Computed values

Formula, System, Theory, Remark, Segregation energy from the film's middle (negative if favorable) [eV per Al]
a free-standing (010) film of 6 cation layers cut from polar orthorhombic (Pca21) ZrO2, "polar axis c, 2×1 cell, bare, doped with 2 Al for Zr and 1 O vacancy per 54 Å² cell, dopants in the second cation layer", LDA on r²SCAN+rVV10 geometries, the same calculation in r2SCAN+rVV10 missed its lab check; the doped film is only metastable with the dopants in the middle; includes a rearrangement of a face with the dopants in the middle, -0.139
a free-standing (111) film of 6 cation layers cut from monoclinic (P21/c) HfO2, "bare, doped with 2 Al for Hf and 1 O vacancy per 49 Å² cell, dopants in the second cation layer", PBEsol on r²SCAN+rVV10 geometries, the same calculation in r2SCAN+rVV10 missed its lab check, -0.416